Crystal; Symmetry; Method; Formation energy [eV/atom]
Mo2SeTe3; Pm; DFT (LDA); -0.4
SnSi4Ge2C; Cm; r²SCAN+SOC; 0.3
Sc3PdO (scandium palladium oxide); I4/mcm; DFT-r2SCAN; -1.7
intermetallic Zr3Cu4Ga2; P-62m; DFT-PBEsol; -0.4